{"formula": "alpha-alumina", "sg": "R-3c", "case": "N–F defect pair (N_O–F_O), minimum-energy configuration at every charge state", "xc": "r2SCAN", "remark": "not checked against measurements", "relaxation volume (charge 0) [Å³]": 3.9, "slope of the formation energy with tensile biaxial strain in the (001) plane (charge 0) [meV/%]": -97, "slope of the formation energy with tensile strain under uniaxial stress along [100] (charge 0, minimum over orientations) [meV/%]": -59, "slope of the formation energy with tensile strain under uniaxial stress along [100] (charge 0, maximum over orientations) [meV/%]": -7}